1. ScAlN2 in Cm, (010) surface, 5.1 Å film: r²SCAN CBM depth below vacuum 2.12 eV
2. HfSe2 (hafnium selenide), 2D sheet, +1% in-plane biaxial strain: HSE computed widest gap in the density of states around E_F 1.308 eV, computed occupied-unoccupied gap 1.308 eV